Computed values

- amorphous gallium zinc oxide with an atomic Ga:Zn ratio of 2:1, Ga atom (bonded to 5 O; to 4 O without the defect; 3.40 Å from the defect) at an O vacancy (charge +2; the missing O was bonded to 2 Ga and 1 Zn; nearest metals Zn at 2.2 Å, Ga at 2.9 Å, Ga at 3.4 Å, Ga at 3.4 Å and Zn at 3.4 Å): r2SCAN (remark: not checked against measurements; a learned potential made the glass; includes a lasting rearrangement of the glass; without the cell's charged background, about 0.2 eV higher per unit of positive charge; with the core hole its sign may differ) initial-state Ga 1s core-level binding energy shift relative to the Ga average in the defect-free film -0.12 eV, initial-state ΔBE(Ga 1s) vs. the same atom without the defect -0.27 eV